First-principles data

F6 Ga1 Tl1 [R3̄], (0001) in-plane biaxial strain of +1.5% / GW (G0W0@HSE06) / calculated smallest direct gap 6.847 eV
ordered Ga₀.₇₅Al₀.₂₅Te₀.₂₅Se₀.₇₅ [P3m1] / r²SCANh / calculated smallest direct gap 1.530 eV
Al2 Lu1 O6 Y1 [P3̄m1], keeping the YLuSc₂O₆ lattice / HLE16 / calculated smallest direct gap 4.264 eV
As1 Ga3 P1 Sb1 [P3m1] / hybrid DFT (HSE06) / calculated smallest direct gap 0.312 eV